Calculated properties

Formula	Case	Theory	Valence angle ∠(C–H–Zr) [degrees]
m-O2Zr	complex formed by carbon incorporated on the oxygen sublattice and interstitial hydrogen, charge +3, at a 3-fold site of O, C1 symmetry, atom: the defect's H, with 1 C and 1 Zr as neighbours	r²SCAN	98